Calculated properties

CoC₂N₂S₂ in #12, nanosheet, 1 layer by DFT-LDA -> work function Φ 4.90 eV